First-principles data

Task: estimate the DFT (r2SCAN) result for interfacial Zn in the Ir(111)/N-TiN(111) coincidence interface (N-terminated TiN) (minimum-energy site, areal solute density 1/1.02 nm⁻², commensurate 16:13 surface cells, θ = 13.9°, ε(TiN) = 0.8%, 0.8%) (remark: an idealized interface, with no sites tried inside the TiN).
Answer: distance between the zinc solute and its closest nitrogen neighbor 2.37 Å, distance between the zinc solute and its closest iridium neighbor 2.50 Å, distance between the zinc solute and its closest titanium neighbor 3.02 Å, net atomic charge of the Zn solute (Bader) 0.79 e and Zn solute Voronoi volume 14.2 Å³